Calculations on Sb_Zr in zirconium carbide (Fm-3m, No. 225) with optB86b-vdW on r²SCAN geometries (remark: not checked against measurements) yield a heat of solution of antimony (references: bulk Sb and bulk Zr) of 6.58 eV.

Calculations on Bi_Ta in tantalum carbide (Fm-3m, No. 225) with optB86b-vdW on r²SCAN geometries (remark: not checked against measurements) yield a heat of solution of bismuth (references: bulk Bi and bulk Ta) of 7.74 eV.

With RPBE on r²SCAN geometries, we obtain for Ti_Si in rhodium silicide (Pnma, No. 62) (Δμ_i ≤ 0 and vacancy E_f ≥ 0 as the only bounds on the rich limits, no limits from other compounds) (remark: not checked against measurements) a heat of solution of bulk titanium at the Rh-rich limit of -0.60 eV and a heat of solution of bulk titanium at the Si-rich limit of 0.98 eV.

Calculations on Mn_Al in platinum dialuminide (Fm-3m, No. 225) with optB86b-vdW on r²SCAN geometries (remark: not checked against measurements) yield a heat of solution of manganese (references: bulk Mn and bulk Al) of 1.46 eV.

Calculations on one NO molecule in amorphous SiO2 with one OH group per six Si atoms (Si36O75H6 model) (guest in the most stable position of one cell, its centre 3.09 Å from the nearest atom of the empty glass, nearest guest–host pair N–H at 2.79 Å) with rev-vdW-DF2 on r²SCAN+rVV10 geometries (remark: not checked against measurements; the glass is a bond-switching model; the search can miss sites where the gas takes an electron or reacts) yield a dissolution energy (referenced to the free gas, negative if favorable) of -0.28 eV.

Calculations on amorphous W2N with one added Rh atom (atom relaxed after insertion at the largest voids, unweighted mean over sites) with RPBE on r²SCAN geometries (remark: not checked against measurements; a learned potential made the glass; the glass settled further at some sites; an estimate, as the glass settled further at some sites) yield a solution energy with respect to elemental bulk Rh of 0.07 eV.

With RPBE on r²SCAN geometries, we obtain for Ge_Ir in iridium oxide (P42/mnm, No. 136) (remark: not checked against measurements) a heat of solution of germanium (references: bulk Ge and bulk Ir) of -1.99 eV.

Calculations on Hf_Ta in tantalum nitride (P-62m, No. 189) (most stable of the symmetry-inequivalent sites) with PBEsol on r²SCAN geometries (remark: not checked against measurements; may not be converged with the cell's size) yield a heat of solution of hafnium (references: bulk Hf and bulk Ta) of -1.39 eV.

Calculations on Zr_Ni in trinickel silicide (Pm-3m, No. 221) with RPBE on r²SCAN geometries (remark: not checked against measurements) yield a heat of solution of zirconium (references: bulk Zr and bulk Ni) of 0.77 eV.

With r2SCAN, we obtain for Li_i in Nb4N3 (I4/mmm, No. 139) (remark: not checked against measurements) a Li defect formation energy (reference: elemental bulk Li) of 3.49 eV.

With r2SCAN, we obtain for Sb_Al in OsAl (Pm-3m, No. 221) (remark: not checked against measurements) a heat of solution of antimony (references: bulk Sb and bulk Al) of 1.88 eV.

With optB86b-vdW on r²SCAN geometries, we obtain for Rh_B in hafnium diboride (P6/mmm, No. 191) (remark: not checked against measurements; may not be converged with the cell's size) a heat of solution of rhodium (references: bulk Rh and bulk B) of 4.45 eV.